Calculated properties

When V_Al× in intermetallic Mo₂Al (space group P3̄m1) (27-atom cell, Al-rich) is calculated with DFT-LDA (remark: doubtful: it includes the strain energy of another functional's geometry), the defect formation energy is 3.12 eV.
We ran PET-OMat-S (machine-learned potential) on Znᵢ× in cubic spinel cadmium indate (28-atom cell, from the pure elements) and found that its defect formation energy is 2.37 eV.
We ran r2SCAN+rVV10 on V_Fe× in barium niobium iron oxide Ba₃NbFe₂O₉ (space group P3̄m1) (30-atom cell, from the pure elements) and found that its defect formation energy is 5.35 eV.
We ran r2SCAN meta-GGA on Nᵢ× in intermetallic Mg₃Ir₂PtIn₃ (space group P6̄2m) (27-atom cell, from the pure elements) and found that its defect formation energy is 1.13 eV.